Calculated properties

Crystal & Space group & Functional & Remark & Magnetic moment [μB/atom] \\
\hline
triclinic Mn$_4$CdSr$_7$Sb$_4$O$_{24}$ & P1, triclinic & HSE06 & the magnetic order is undecided & 0.40 \\
thortveitite-type Mg$_2$As$_2$O$_7$ & - & r²SCAN & - & 0.00 \\
TiGeO4 & Cmcm & r²SCAN & - & 0.00 \\
cubic CrSi & P2$_1$3, cubic & r²SCANh & the magnetic order is undecided & 0.27 \\